formula & system & method & remark & result \\
\hline
gas-phase reaction Rh(EtCp)(C2H4)2 + NH3 → Rh(NH2)(C2H4)2 + EtCpH & - & r²SCAN-D4//PBE0-D3(BJ) & not checked against measurements; the saddle lies below the separated products; the barrier from the reactants' complex may be much higher & activation enthalpy at 298 K (one step, from separated reactants) 140.4 kJ/mol \\
gas-phase reaction Al(N(CH3)2)2(MeCp) → AlH(N(CH3)2)2 + cyclo[C(CH2)CHCHCHCH] & - & RPBE//PBE0-D3(BJ) & the same calculation in ωB97M-V missed its lab check on main-group barriers; a bond opens before this saddle, over an unknown barrier & activation enthalpy at 298 K (one step) 172.8 kJ/mol \\
gas-phase ligand exchange MoH2Cp2 + AlCl3 → MoHCp2Cl + AlHCl2 & - & r²SCAN-D4//ωB97X-D3(BJ) & not checked against measurements; the saddle lies below the separated products & activation enthalpy at 298 K (from separated reactants, singlet path) 22.4 kJ/mol \\
gas-phase reaction Hf(NMe2)3(OMe) → HfH(NMe2)3 + HCHO & - & PBE0-D3(BJ) & not checked against measurements; the saddle lies below the separated products & activation enthalpy at 298 K (one step) 246.7 kJ/mol; activation entropy at 298 K and 1 bar (one step) -15 J/(mol K) \\
gas-phase reaction BH2(OMe) → BH + MeOH & - & ωB97M(2)//PBE0-D3(BJ) & not checked against measurements; the saddle lies below the separated products & activation enthalpy at 298 K (one step) 463.3 kJ/mol \\
gas-phase reaction As(nPr)3 → AsH(nPr)2 + propene & - & r²SCAN-D4//PBE0-D3(BJ) & not checked against measurements & activation enthalpy at 298 K (one step) 241.4 kJ/mol \\
gas-phase abstraction Ir(EtCp)(chd) + OH → Ir(cyclo[C(CH2CH2)CHCHCHCH])(chd) + H2O & chd: 1,3-cyclohexadiene & PBE0-D3(BJ)//ωB97X-D3(BJ) & the same calculation in ωB97M-V missed its lab check on activation energies & activation enthalpy at 298 K (from separated reactants, doublet path) -21.8 kJ/mol \\
gas-phase reaction OsCp2 + NH3 → OsCp(NH2) + CpH & - & PBE0-D3(BJ) & not checked against measurements; the saddle lies below the separated products; the barrier from the reactants' complex may be much higher & activation enthalpy at 298 K (one step, from separated reactants) 202.6 kJ/mol; activation entropy at 298 K and 1 bar (one step, from separated reactants) -131 J/(mol K) \\
formation of MoH(NH2)I4 from MoI4 and NH3 by gas-phase oxidative addition & - & r²SCAN-D4//ωB97X-D3(BJ) & the same calculation in ωB97M-V missed its lab check on activation energies & activation enthalpy at 298 K (from separated reactants, singlet path) 144.0 kJ/mol \\
gas-phase reaction Si(CH3)3(OCH3) + HOSiH2OSiH2OH → Si(CH3)3(OSiH2OSiH2OH) + CH3OH & second reactant: a molecular model of a pair of neighbouring silanols; surface modeled: silica & ωB97M-V//ωB97X-D3(BJ) & not checked against measurements; a proton relay through the neighboring OH wasn't searched, and can be far lower & activation enthalpy at 298 K (from separated reactants, singlet path) 86.9 kJ/mol \\
gas-phase abstraction Ru(C6H6)(chd) + OH → Ru(cyclo[CH2CHCHCHCHCH])(C6H6) + H2O & chd: 1,3-cyclohexadiene & PW6B95-D3(BJ)//ωB97X-D3(BJ) & the same calculation in ωB97M-V missed its lab check on activation energies; part of the path wasn't followed, so the barrier may be higher & activation enthalpy at 298 K (from separated reactants, doublet path) -63.2 kJ/mol \\
gas-phase reaction Y(OEt)3 + H2O → Y(OH)(OEt)2 + EtOH & - & CCSD(T)//PBE0-D3(BJ) & not checked against measurements; the saddle lies below the separated products; the reactants first form a complex; the barrier from the reactants' complex may be much higher & activation enthalpy at 298 K (one step, from separated reactants) -78.8 kJ/mol \\
gas-phase reaction Te(NiPr2)2 → TeH(NiPr2) + iPrN=CMe2 & - & r²SCAN-D4//PBE0-D3(BJ) & not checked against measurements; the program warned about an electronic state & activation enthalpy at 298 K (one step) 143.2 kJ/mol \\
gas-phase reaction ReO3(OiPr) → ReO3(OH) + propene & - & r²SCAN-D4//PBE0-D3(BJ) & not checked against measurements & activation enthalpy at 298 K (one step) 167.0 kJ/mol \\
gas-phase reaction WBr6 + H2 → WHBr5 + HBr & - & r²SCAN-D4//ωB97M-V & not checked against measurements & activation enthalpy at 298 K (one step, from separated reactants) 104.9 kJ/mol \\
gas-phase reaction Zn(C2H5)I → ZnHI + C2H4 & - & optB88-vdW//PBE0-D3(BJ) & the same calculation in ωB97M-V missed its lab check on main-group barriers & activation enthalpy at 298 K (one step) 199.8 kJ/mol \\
gas-phase addition of SiH4 to MoO2Cl2 to form MoO(SiH3)(OH)Cl2 & - & CCSD(T)//ωB97X-D3(BJ) & not checked against measurements; its basis overbinds saddles with such heavy atoms, so the barrier is probably too low & activation enthalpy at 298 K (from separated reactants, singlet path) 175.9 kJ/mol \\
gas-phase reaction cyclo[C(CH3)CH2CH2CH2CH] → cyclo[C(CH3)CHCH2CHCH] + H2 & - & ωB97M-V//PBE0-D3(BJ) & this method missed its lab check on main-group barriers & activation enthalpy at 298 K (one step) 248.5 kJ/mol \\
gas-phase reaction RhCl3 + SiH4 → RhHCl2 + SiH3Cl & - & r²SCAN-D4//PBE0-D3(BJ) & not checked against measurements; a ground state's spin is unsure; the reactants first form a complex; the products need a change of spin; a lower saddle may have been missed; oxidative addition wasn't searched & activation enthalpy at 298 K (one step, from separated reactants) -66.9 kJ/mol \\
ligand-exchange channel of the gas-phase WCl6 + SiH3N(CH3)2 reaction leading to W(N(CH3)2)Cl5 + SiH3Cl & - & ωB97M-V//ωB97X-D3(BJ) & not checked against measurements; part of the path wasn't followed, so the barrier may be higher & activation enthalpy at 298 K (from separated reactants, singlet path) 78.7 kJ/mol \\
gas-phase reaction AsCl3 + H2O → AsCl2(OH) + HCl & - & ωB97M(2)//PBE0-D3(BJ) & not checked against measurements; the barrier from the reactants' complex may be much higher & activation enthalpy at 298 K (one step, from separated reactants) 65.6 kJ/mol \\
gas-phase reaction H2O + SiH(OSiH3)3 → H2 + Si(OH)(OSiH3)3 & second reactant: a molecular model of a hydride; surface modeled: silica & r²SCAN-D4//ωB97X-D3(BJ) & not checked against measurements & activation enthalpy at 298 K (from separated reactants, singlet path) 117.5 kJ/mol \\
the gas-phase reaction W(NtBu)2(NMe2)2 → W(NtBu)2H(NMe2) + MeN=CH2 & - & ωB97M(2)//PBE0-D3(BJ) & not checked against measurements & activation enthalpy at 298 K (one step) 206.3 kJ/mol \\
gas-phase reaction WCl5 + Si(OH)(OSiH3)3 → W(OH)Cl4 + SiCl(OSiH3)3 & second reactant: a molecular model of a lone silanol; surface modeled: silica & PW6B95-D3(BJ)//ωB97X-D3(BJ) & not checked against measurements; strong spin-orbit coupling is left out & activation enthalpy at 298 K (from separated reactants, doublet path) 17.9 kJ/mol \\